Computed values

1. triclinic MnPtS4 (space group P-1, no. 2): rVV10 volume 18.8 A^3/atom
2. MgHgSeTe (space group P3m1): PET-OMat-S (machine-learned potential) bulk modulus 38 GPa